Computed values

r²SCAN+rVV10 run on otherwise H-covered Si(110), reaction SiH2Cl2(g) → SiHCl2* + H* (dissociative adsorption) at two top atoms that face each other across a trough (bare Si and bare Si), 1.25 nm² cell (remark: this method missed its lab check on barriers; a barrierless path may exist) finished: barrier height referenced to the adsorbed state = 0.06 eV, ΔE‡ measured from the infinitely separated reactants = -0.22 eV, energy barrier of the reverse step = 2.11 eV, Ea,overall (largest energy increase from any state to a later one) = 0.06 eV
r²SCAN+rVV10 run on (101)-oriented alpha-cristobalite SiO2 with a silanol number of 4.9 OH/nm2 (all single silanols), reaction Zn-O-H* + SiH3(NiPr2) → Zn-O-SiH3* + HNiPr2 (next cycle's ligand exchange; following O-H* + ZnMe2 → O-ZnMe* + CH4 and then O-ZnMe* + H2O → O-Zn(OH)* + CH4; the grafted Zn is bonded to one O and one OH of the surface), A_cell = 1.63 nm² (remark: this method missed its lab check on barriers; a barrierless path may exist; a lower path may exist; the reference surface relaxed to a lower form) finished: E_act (adsorbed reactants → TS) = 0.50 eV, energy of the activated complex with the isolated reactants taken as zero = -0.30 eV, Ea,rev (from adsorbed products) = 0.78 eV, effective barrier with desorption included (largest climb from any state to a later one along the reaction path) = 0.51 eV
HSE06-D3(BJ)//r²SCAN+rVV10 with a ωB97M-V cluster correction run on H-Ge(100) surface (2×1, 1 H on each dimer atom), etch step (*Ge)2GeF2 + HF(g) + HF(g) → (*Ge)GeF3 + *GeH + HF(g) (HF breaking the Ge-Ge back bond, with a second HF as the proton's relay; once the site has reacted with 1 HF), A_cell = 1.28 nm² (remark: r2SCAN+rVV10 missed its lab check on barriers; a lower path may exist) finished: E_act (adsorbed reactants → TS) = 2.39 eV, transition-state energy minus the sum of the isolated reactant energies = 1.55 eV, reverse barrier height measured from the adsorbed product state = 1.88 eV
HSE06-D3(BJ)//r²SCAN+rVV10 run on amorphous Si3N4 with 4.3 NH2 and 4.3 NH per nm², etch step (*N)Si(OH)3 + H2O(g) → *NH + Si(OH)4(g) (H2O breaking the last Si-N back bond; once the site has reacted with 2 H2O), at the Si that starts bonded to O at 1.62, O at 1.64, O at 1.64 and N at 1.75 Å, whose 1.75 Å bond breaks, 1.16 nm² cell (remark: r2SCAN+rVV10 missed its lab check on barriers; its edge-sharing tetrahedra may be unusually reactive; one patch of a glass that a learned potential made; one site of one small amorphous model; the surface is metastable, as it has a lower form) finished: E_act (adsorbed reactants → TS) = 1.78 eV